Simulation summary

HSE06 predicts that LuBeScHfO₆ (P2₁, no. 4) has a theoretical least direct gap of 5.90 eV.
r²SCAN, harmonic gives Li₂PdSi (F-43m, no. 216) a lowest optical phonon at Γ (negative if imaginary) by r2SCAN of 202 cm⁻¹, a highest phonon at Γ without the LO shift by r2SCAN of 454 cm⁻¹, a lowest phonon among the waves that double the cell (negative if imaginary) by r2SCAN of 88 cm⁻¹, a most imaginary phonon (negative, or 0 if there is none) by r2SCAN of 0 cm⁻¹, a top of the phonon spectrum by r2SCAN of 472 cm⁻¹ and a mean phonon frequency by r2SCAN of 275 cm⁻¹.
r2SCAN gives CaY₄PtAu₉ (I4mm, no. 107) a phonon-limited resistivity at 300 K along the best direction in r2SCAN of 14.60 μΩ cm, a ratio of the highest to the lowest resistivity by direction in r2SCAN of 1.20, a phonon-limited resistivity at 77 K by Ziman's formula in r2SCAN of 3.28 μΩ cm, a rise of the phonon-limited resistivity with temperature at 300 K in r2SCAN of 0.344 % per K, a Drude lifetime of the electrons at 300 K in r2SCAN of 17.4 fs and a plasma energy in r2SCAN of 4.27 eV.
r²SCAN linear response, Monte Carlo predicts that Fe2NiH (I4mm) (transition: Curie) has a Curie temperature by linear response of 1677 K.
Meep, on r²SCAN+rVV10 predicts that ReIr₂ (P6₃/mmc, no. 194) has a wire-grid extinction ratio at 365 nm of 41.2 dB and a wire-grid transmittance at 365 nm of 68 %.
Meep, on r²SCAN with the gap of HSE06 predicts that Pb₂ScNbO₆ (Pa-3, no. 205) has a wire grid's extinction ratio at 193 nm of 32.3 dB and a wire grid's transmittance at 193 nm of 26 %.
r²SCANh predicts that SrHg3Ti4O12 (R3) has a volume of 11.4 Å³ per atom.
perturbation theory (r²SCAN) predicts that CdSbAs (Pna2₁, no. 33) (temperature: 900, bands: hse06, carriers: electrons, doping: 19) has an electronic permittivity, as AMSET was given it of 12.0.